{"compound": "Sc12Te11BrS12", "space_group": "Imm2", "method": "r²SCAN", "average DOS within approximately ±0.4 eV of the Fermi level [states/eV per atom]": 0.288}
{"compound": "TlCs2As", "space_group": "Amm2", "method": "PBEsol", "me* [m₀]": 0.53}
{"compound": "ErAgTe2", "space_group": "P-421m", "system": "(100) surface, 3.5 Å film", "method": "PBEsol", "spin polarisation near the Fermi level [%]": -67.59, "largest atomic spin magnetic moment [μ_B]": 2.464}
{"compound": "Sn3HfS5Se3", "space_group": "Pm", "system": "freestanding sheet, 1 layer thick", "method": "SCAN+rVV10", "IP [eV]": 6.3}
{"compound": "In6NPAs4", "space_group": "Pm", "system": "neutral As vacancy (site 2 of 4), 24-atom cell, from the pure elements", "method": "SOGGA11", "remark": "doubtful: it includes the strain energy of another functional's geometry", "energy of formation [eV]": 1.5}
{"compound": "Pb5CdS6", "space_group": "C2/m", "system": "(010) surface, 6.2 Å film", "method": "HISS", "IP [eV]": 4.6}
{"compound": "(0 1 0)-oriented Pd3MgP surface", "space_group": "P21/m", "system": "slab thickness = 7.8 Å", "method": "optB86b-vdW", "average DOS within approximately ±0.2 eV of the Fermi level [states/eV per atom]": 0.534}
{"compound": "RuRh5Al6", "space_group": "Immm", "system": "Sn substituting for Al (next to 6 Rh and 2 Ru), 1 in 12", "method": "PET-OMAD-S (machine-learned potential)", "substitution energy E_sub [eV]": 1.7}
{"compound": "YZn2Ga", "system": "(10-10) film, about 7 Å thick (on the ordered crystal's own axes), with Gd for the outermost Y", "method": "r²SCAN", "average DOS within approximately ±0.2 eV of the Fermi level [states/eV per atom]": 0.483, "spin polarisation near the Fermi level [%]": 24.39, "largest atomic spin magnetic moment [μ_B]": 7.170}
{"compound": "Nb4V2Mo3", "space_group": "P-3m1", "system": "(10-10) surface, 7.8 Å film", "method": "r2SCAN+SOC", "average DOS within approximately ±0.2 eV of the Fermi level [states/eV per atom]": 1.065}
{"compound": "(3 1 1)-oriented γ′-AlPt3 surface", "system": "slab thickness = 3.5 Å", "method": "r2SCAN+rVV10", "remark": "doubtful: the cells may differ in a second way, such as a distortion that only some of them made, so their differences needn't come from the stated change", "E_surf [J/m^2]": 2.4}
{"compound": "CdHg3S2Te2", "space_group": "R3m", "system": "(11-20) surface, 4.4 Å film", "method": "LDA", "CBM depth below vacuum [eV]": 4.1}
{"compound": "(1 1 0)-oriented ordered Ba0.5Ca0.5Au surface", "space_group": "Fm-3m", "system": "slab thickness = 10.7 Å", "method": "LDA", "work function [eV]": 1.8}
{"compound": "ZnFe8", "space_group": "I4/mmm", "system": "neutral antisite Zn on the Fe sublattice (14-fold site), Zn-rich environment, 27 atoms per supercell", "method": "PBEsol", "energy of formation [eV]": 0.0}
{"compound": "Al2B3P4As", "space_group": "R3m", "system": "Si substituting for P (next to 3 B), on 1 of 16 sublattice sites", "method": "HSE06", "theoretical width of the largest electronic gap close to EF [eV]": 1.017, "theoretical ε(lowest unoccupied) − ε(highest occupied) [eV]": 0.000}
{"compound": "Zn3Se2Te", "space_group": "I-4m2", "system": "As substituting for Se, on 1 of 10 sublattice sites", "method": "PBEsol", "substitution energy E_sub [eV]": 1.8}
{"compound": "TaCu2Zn3", "space_group": "P4/mmm", "system": "(110) surface, 8.0 Å film", "method": "HSEsol+SOC", "remark": "doubtful: it includes the strain energy of another functional's geometry", "E_surf [J/m^2]": 1.9}
{"compound": "ordered Sn0.25Ge0.75", "space_group": "R-3m", "method": "HSE06", "average DOS within approximately ±0.4 eV of the Fermi level [states/eV per atom]": 0.043}
{"compound": "CuNi", "space_group": "R-3m", "system": "Co substituting for Ni (next to 3 Cu and 9 Ni), doped with 6.25% cobalt", "method": "PBEsol", "average DOS within approximately ±0.4 eV of the Fermi level [states/eV per atom]": 0.964, "spin polarisation near the Fermi level [%]": -25.89, "largest atomic spin magnetic moment [μ_B]": 1.710}
{"compound": "ordered Si0.5Ge0.5", "space_group": "P1", "system": "Bi substituting for Si (site 6 of 7), on 1 of 14 sublattice sites", "method": "HSE06", "remark": "doubtful: it includes the strain energy of another functional's geometry", "substitution energy E_sub [eV]": 1.7}
{"compound": "MoPd6Al", "space_group": "P4/mmm", "system": "neutral Mo vacancy, 32-atom cell, from the pure elements", "method": "PBEsol", "energy of formation [eV]": 0.3}
{"compound": "(11-20)-oriented ordered In0.5Ga1.5NAs surface", "space_group": "R3m", "system": "slab thickness = 7.2 Å", "method": "PBEsol", "CBM depth below vacuum [eV]": 4.4}
{"compound": "(10-10)-oriented GaCo3Fe2 surface", "space_group": "P-3m1", "system": "slab thickness = 6.9 Å", "method": "PBEsol", "average DOS within approximately ±0.2 eV of the Fermi level [states/eV per atom]": 0.735, "largest atomic spin magnetic moment [μ_B]": 2.919}
{"compound": "NiRh3Ru4", "space_group": "P-6m2", "method": "MACE-MPA-0 (machine-learned potential)", "remark": "without LO-TO splitting", "top zone-centre optical mode [cm^-1]": 251}